Calculated properties

compound  space group  theory  result
ScGa6Al2  P21/c  r2SCAN  Sc-3d N(EF) per eV per Sc atom 0.61; Ga-4s N(EF) per eV per Ga atom 0.057; Ga-4p N(EF) per eV per Ga atom 0.22; Al-3p N(EF) per eV per Al atom 0.18
Sc2Fe3Pt  #194  r2SCAN  Sc-3d N(EF) per eV per Sc atom 0.44; Fe-3d N(EF) per eV per Fe atom 0.63; Pt-5d N(EF) per eV per Pt atom 0.26
LaRh2P2  #129  r2SCAN  La-5d N(EF) per eV per La atom 0.52; La-4f N(EF) per eV per La atom 0.092; Rh-4d N(EF) per eV per Rh atom 0.57; P-3p N(EF) per eV per P atom 0.29
La4RuZn  #216  r2SCAN  La-5d N(EF) per eV per La atom 1.07; La-4f N(EF) per eV per La atom 0.090; Ru-4d N(EF) per eV per Ru atom 0.42; Zn-3d N(EF) per eV per Zn atom 0.012
ZrNbSnC  #164  r2SCAN  Zr-4d N(EF) per eV per Zr atom 0.44; Nb-4d N(EF) per eV per Nb atom 0.61; Sn-5s N(EF) per eV per Sn atom 0.031; Sn-5p N(EF) per eV per Sn atom 0.21; C-2p N(EF) per eV per C atom 0.077
Sn2Te3  Pnma  r²SCAN+rVV10  Sn-5s N(EF) per eV per Sn atom 0.048; Sn-5p N(EF) per eV per Sn atom 0.033; Te-5s N(EF) per eV per Te atom 0.005; Te-5p N(EF) per eV per Te atom 0.11
Sc2Pt2Ga3Ge  #8  r2SCAN  Sc-3d N(EF) per eV per Sc atom 0.47; Pt-5d N(EF) per eV per Pt atom 0.12; Ga-4s N(EF) per eV per Ga atom 0.013; Ga-4p N(EF) per eV per Ga atom 0.14; Ge-4s N(EF) per eV per Ge atom 0.015; Ge-4p N(EF) per eV per Ge atom 0.13
CuSbAs2  #122  r²SCAN+rVV10  Cu-3d N(EF) per eV per Cu atom 0.049; Sb-5s N(EF) per eV per Sb atom 0.029; Sb-5p N(EF) per eV per Sb atom 0.026; As-4s N(EF) per eV per As atom 0.008; As-4p N(EF) per eV per As atom 0.11
TaAlB4  #191  r2SCAN  Ta-5d N(EF) per eV per Ta atom 0.37; Al-3p N(EF) per eV per Al atom 0.021; B-2p N(EF) per eV per B atom 0.048
Co2O(PO4)  #141  r²SCAN+U  Co-3d N(EF) per eV per Co atom 0.23; P-3p N(EF) per eV per P atom 0.003; O-2p N(EF) per eV per O atom 0.089
RuAl5  #140  r2SCAN  Ru-4d N(EF) per eV per Ru atom 0.50; Al-3p N(EF) per eV per Al atom 0.32
La2Rh2AuSi3  #38  r2SCAN  La-5d N(EF) per eV per La atom 0.90; La-4f N(EF) per eV per La atom 0.079; Rh-4d N(EF) per eV per Rh atom 0.37; Au-5d N(EF) per eV per Au atom 0.070; Si-3p N(EF) per eV per Si atom 0.25